clean Pt(111), ordered monolayer of the sulfonic acid C10H5F17O3S (R-SO3H → RSO3* + ½ H2, R = 1H,1H,2H,2H-perfluorodecyl) | BEEF-vdW on rev-vdW-DF2 geometries (remark: not checked against measurements; a small difference, which magnifies errors) | grafting energy per additional molecule between grafting densities of 2.50 and 3.00 nm⁻² (negative = favourable): -0.6 eV
aqueous complexation of [Ti(H2O)6]³⁺ with the dianion C2O4²⁻ yielding [Ti(C2O4)(H2O)4]⁺ plus 2 H2O, ligand, in any protonation state: oxalate | r2SCAN-D4/SMD//B3LYP-D4 with 12 explicit outer waters (remark: the same calculation in ωB97M-V/SMD missed its lab check; the method's mean absolute error on like measurements is 2.9 log units) | decadic logarithm of the complexation constant at 25 °C: 10.6
lone Mn adatom at a square-microfaceted A step on Al(111) | RPBE (remark: the same calculation in r2SCAN+rVV10 missed its lab check on barriers; the adatom is metastable, as it's lower once it enters or rearranges the surface) | diffusion barrier for hops on the terrace above the step: 0.040 eV | migration barrier along the step bottom, by hopping: 0.420 eV | step-down diffusion barrier via the hopping mechanism, relative to the upper-edge site: 0.446 eV | Ehrlich–Schwoebel barrier for hopping (step-descent saddle energy minus terrace saddle energy): 0.275 eV | Eex for descent of the step (from the upper edge): 0.001 eV | Ehrlich–Schwöbel barrier via atomic exchange (saddle-point energy at the step minus that on the terrace): -0.171 eV
Co monomer at a close-packed step on Rh(100) | transition-state theory on PBEsol (remark: the same calculation in r2SCAN+rVV10 missed its lab check on barriers; the prefactor is assumed, and may be tenfold off) | single-path rate of adatom descent at the step via atomic exchange at 25 °C: 5.2e-05 s⁻¹ | single-path rate of adatom descent at the step via atomic exchange at 100 °C: 0.13 s⁻¹ | single-path rate of adatom descent at the step via atomic exchange at 250 °C: 900 s⁻¹ | single-path rate of adatom descent at the step via atomic exchange at 400 °C: 120000 s⁻¹